Simulation summary

Task: estimate the r2SCAN result for O vacancy in a-InGaZnO4 (quench rate 3 K/ps) (site average, O bonded to 3×In + 1×Zn) (remark: a learned potential made the glass; not checked against measurements).
Answer: ΔE vs the average O site for the +2 charge state -0.15 eV